Calculated properties

Formula, Symmetry, System, Method, Remark, Result
GeSi₁₁, Cm, "neutral vacant Si site (site 9 of 11), 36-atom simulation cell", hybrid DFT (HSE06), doubtful, total spin magnetic moment of the cell 2 Bohr magnetons
eta-AuSn4, Ccce, "(001) surface, 13.3 Å film", DFT (PBEsol), -, E_vac − E_F 4.1 eV
LaSi2NbO8, I-4m2, -, DFT (PBE), doubtful: it includes the strain energy of another functional's geometry, enthalpy of formation -2.7 eV/atom
pyrite-type palladium diantimonide, -, "(001) surface, 9.7 Å thick layer", AM05, "doubtful: the cells may differ in a second way, such as a distortion that only some of them made, so their differences needn't come from the stated change", E_vac − E_F 4.2 eV
Al₄CuRu, P4/mmm, "neutral vacant Al site, supercell size: 24 atoms, reference: pure elements", PET-MAD-S 1.6 (machine-learned potential), -, defect formation energy 1.7 eV
Ga5Al3Se8, P3m1, "Si substituting for Al (site 2 of 3), 1 in 12", r2SCAN+D3(BJ), "doubtful: the moment doesn't fit the electron count, so bands are partly filled on this k-mesh", total spin magnetic moment of the cell 0.771 Bohr magnetons; highest spin magnetic moment among all atomic sites 0.104 Bohr magnetons
GaInNAs, P3m1, -, PBE+D3(BJ), -, density of states N(E) averaged over approximately E_F ± 0.2 eV 0.105 states/eV per atom
In2AlGaO6, R3, -, RPBE, -, enthalpy of formation -1.8 eV/atom